Computed values

- the coincidence interface of Cu(111) with O-terminated α-quartz SiO2(0001), matched at 4:1 surface cells, rotated by 0°, SiO2 strained by 2.8% and 2.8%: r2SCAN+rVV10 (remark: not checked against measurements; an idealized interface; the bare oxygen-rich face may have a lower form; the clean interface may be only metastable) work of separation for cohesive failure in the Cu, leaving its interfacial layer bonded to the other side 3.70 J/m²
- amorphous Ta2O5 with 4.7 OH per nm², reaction O-H* + Ru(EtCp)2 → O-Ru(EtCp)* + EtCpH (Ru(EtCp)2 = bis(ethylcyclopentadienyl)ruthenium) at a full inhibitor layer of butanethiol (bound by BuSH + OH* → C4H9S* + H2O; 3.1 per nm²), less one molecule per cell,, 1.27 nm² cell, gas at 10 Pa: transition-state theory on optB88-vdW//r2SCAN+rVV10 (remark: not checked against measurements; no saddle was found; one patch of a glass that a learned potential made; the products lie above the transition state; the slab has a lower form; with estimated vibrations) log₁₀ of the net reaction rate per surface site (s⁻¹) at 150 °C, side reactions ignored -8.6, log₁₀ of the net reaction rate per surface site (s⁻¹) at 250 °C, side reactions ignored -3.4, log₁₀ of the net reaction rate per surface site (s⁻¹) at 350 °C, side reactions ignored -1.1
- cyclo-C(CH₂CH₃)CH₂CH₂CH₂CH_ads at the Ni/Si-terminated NiSi(111) surface: detailed balance with unit sticking on rev-vdW-DF2 (remark: this method missed its lab check on binding energies) common logarithm of the desorption rate coefficient k_des in s⁻¹ at 200 °C 1.9, common logarithm of the desorption rate coefficient k_des in s⁻¹ at 300 °C 4.8, common logarithm of the desorption rate coefficient k_des in s⁻¹ at 400 °C 6.9
- phosphorus adatom on a free-standing trigonal-prismatic (2H) WSe₂ monolayer: HSE06 (remark: the same atoms are lower as another defect; such sites, shapes and spins missed their lab check) net spin magnetic moment (q = +1) 2 Bohr magnetons, nearest-neighbor distance of the P atom (to Se) in the +1 charge state 2.23 Å, P height above the top atomic layer in charge state +1 2.14 Å, Bader charge of the P atom in charge state +1 0.34 e, net spin magnetic moment (q = 0) 1 Bohr magnetons, nearest-neighbor distance of the P atom (to Se) in the 0 charge state 2.19 Å
- wurtzite GaN with Ca on 16.7% of the cation sites and Si on 16.7% of the cation sites, stress-free, one quasi-random Ga32Ca8Si8N48 cell: LDA (remark: not checked against measurements) unit-cell edge length a 3.207 Å, c lattice parameter 5.163 Å
- atomistic model 3 of SiO₂ on the (001) surface of silicon, O atom (bonded to 2 Si at 1.61 to 1.68 Å with an angle of 131°; 3.1 Å from the defect's centre; 1.5 Å into the amorphous SiO2 from the interface) at a Si dangling bond (backed by three Si, a centre of the Pb family) (charge -1; 0.7 Å into the Si from the interface) in a stack: HSE06 ΔSCF (remark: atoms' shifts narrowly missed their lab check; one small model of the interface) O 1s binding energy shift relative to the average inside the defect-free amorphous SiO₂ -1.53 eV
- diamond-cubic Ge [Fd-3m], Li on Ge's site, charge -1, 2 unpaired electrons, no free-carrier scattering, 1e20 defects/cm³, 300 K, relaxation-time approximation: PBEsol (partly with r2SCAN force constants) + T-matrix and Boltzmann transport (remark: the same calculation in r2SCAN missed its lab check on dopants that give free carriers; leaves out scattering by the defect's spin or reorientation; rough, as its electronic state depends on the k-points; the host's gap nearly or wholly closes in this functional; rough, as an atom is too loosely held to be harmonic) frequency at which the cumulative κL reaches 50% of its total 0.78 THz, MFP below which phonons contribute 50% of the lattice thermal conductivity 590 nm
- a-SiO₂/a-InGaZnO₄ stack, O atom (bonded to 1 H at 0.97 Å, 1 Zn at 2.13 Å and 2 In at 2.25 to 2.29 Å; bonded to the added H; 2.4 Å into the amorphous InGaZnO4 from the interface) at a Ga vacancy with added H (charge 0; 2.8 Å into the amorphous InGaZnO4 from the interface) in a stack: HSE06 ΔSCF (remark: atoms' shifts narrowly missed their lab check; one small model of the interface; includes a wider rearrangement of the stack) change in the same atom's O 1s binding energy on introducing the defect 1.29 eV
- HfF₄(100), reaction Hf* + 4 F* + 3 HBr(g) → Hf vacancy + HfFBr3(g) + 3 HF(g) at a top Hf atom (originally bonded to 6 F), 1.52 nm² cell: r2SCAN+rVV10 (remark: this method missed its lab check on which materials etch) overall reaction energy per atom removed 4.20 eV
- Rh [Fm3̄m], random substitution of rhodium by silicon, 5.8 per 100 lattice sites: PBEsol typical dNN(Si–Si) 3.49 Å, typical dNN(Si→Rh) 2.58 Å, typical dNN(Rh–Rh) 2.64 Å
- e + SiHFCl₂ → Cl + SiHFCl+ + 2e (dissociative ionization, gas phase): PBE0-D3(BJ)//ωB97X-D3(BJ) (remark: not checked against measurements) minimum energy thermochemically required for the reaction at 0 K 12.90 eV
- an isolated pair of neutral S and W atoms, lowest electronic state found, relative to the separate atoms: scalar-relativistic MP2 (remark: not checked against measurements; lacks spin-orbit coupling, which matters here; less sure, as one determinant describes the pair poorly) V(r = 1.8 Å) -3.208 eV, V(r = 2 Å) -4.443 eV
- amorphous In-Ga-Zn oxide (In:Ga:Zn = 1:2:1), O atom (bonded to 2 In and 1 Zn at 1.93 to 2.22 Å), defect-free, quenched sample 4: HSE06 on r2SCAN geometries (remark: such values missed their lab check; a learned potential made the glass) ¹⁷O NMR quadrupolar coupling parameter C_Q 2.95 MHz
- loss of H⁺ from [NbOF₄(H₂O)]⁻ to give [NbOF₄(OH)]²⁻ in aqueous solution: r2SCAN-D4/SMD//B3LYP-D4 with no outer waters and a literature proton hydration energy (remark: the same calculation in ωB97M-V/SMD missed its lab check; the method's mean absolute error on like measurements is 4.0 log units) pKa (25 °C) 10.6
- gaseous Se(NMe2)⁺, singlet, cation of: (dimethylamido)selenium: ωB97X-D3(BJ) R_Se–N 1.698 Å
- gas-phase dissociative ionization e⁻ + Se(iPr) → Se + iPr⁺ + 2 e⁻: B2GP-PLYP-D3(BJ)//ωB97X-D3(BJ) (remark: not checked against measurements) minimum energy thermochemically required for the reaction at 0 K 9.83 eV
- monoclinic P21/c ZrO₂ co-doped with Lu (3.12%) and Nb (3.12%) on the cation sublattice, stress-free, one quasi-random Zr30LuNbO64 cell: PBEsol (remark: not checked against measurements) smallest pseudocubic lattice constant 5.127 Å, intermediate-length cell edge in the pseudocubic setting 5.211 Å, long-axis lattice parameter of the pseudocubic cell 5.294 Å
- gaseous RhCp(OH2), name: aqua(cyclopentadienyl)rhodium: ωB97X-D3(BJ) ZPVE 2.930 eV
- V + Ge system (two neutral atoms in free space), lowest electronic state found, relative to the separate atoms: scalar-relativistic LDA (remark: not checked against measurements) V(r = 2 Å) -2.342 eV, V(r = 2.2 Å) -2.915 eV
- gas-phase reaction Ta(N(CH3)2)5 → TaH(N(CH3)2)4 + CH3NCH2: r2SCAN-D4//PBE0-D3(BJ) (remark: the same calculation in ωB97M-V missed its lab check on main-group barriers; the saddle lies below the separated products) activation enthalpy at 298 K (one step) 156.6 kJ mol⁻¹
- the reaction Mo(CH2CHCH2)(CO)* → Mo(CH2CHCH2)* + CO* on Mo(111): r2SCAN+rVV10//rev-vdW-DF2 (remark: this method puts whole depositions too far uphill) energy change of the surface reaction, each species adsorbed on its own -0.11 eV
- adsorbate-free AlAs(110), reaction In (adatom) + Al (top layer) → In (top layer) + Al (adatom) (incorporation of an adatom), 1.36 nm² cell: HSE06-D3(BJ)//r2SCAN+rVV10 (remark: not checked against measurements) incorporation energy (negative if favourable) 0.95 eV
- amorphous Al₂O₃ with 7.2×10¹⁴ OH/cm², reaction C2F3O2* + H* → CF3COOH at a full inhibitor layer of CF3COOH (bound by CF3COOH + OH* → C2O2F3* + H2O; 3.6 per nm²), 1.11 nm² cell: transition-state theory on ωB97M-V//r2SCAN+rVV10 (remark: r2SCAN+rVV10 missed its lab check on layers' densities and losses; one patch of a glass that a learned potential made; the loss may only thin the layer; the slab has a lower form) log₁₀ of the net reaction rate per surface site (s⁻¹) at 150 °C, side reactions ignored -0.4, log₁₀ of the net reaction rate per surface site (s⁻¹) at 250 °C, side reactions ignored 3.1, log₁₀ of the net reaction rate per surface site (s⁻¹) at 350 °C, side reactions ignored 5.5, log₁₀ of the net reaction rate per surface site (s⁻¹) at 450 °C, side reactions ignored 7.0
- Cl⁻ production by DEA to gas-phase TaCl₃Br with TaCl₂Br as the neutral fragment: r2SCAN-D4//ωB97X-D3(BJ) (remark: not checked against measurements; a ground state's spin is unsure) minimum energy thermochemically required for the reaction at 0 K 0.98 eV